Simulation summary

With r2SCAN, we obtain for YMg6Al in Amm2 (remark: elastically unstable) an elastic modulus c<sub>11</sub> of 86.1 GPa, an elastic modulus c<sub>12</sub> of 14.5 GPa, an elastic modulus c<sub>13</sub> of 27.5 GPa, an elastic modulus c<sub>22</sub> of 97.0 GPa, an elastic modulus c<sub>23</sub> of 30.9 GPa and an elastic modulus c<sub>33</sub> of 67.7 GPa.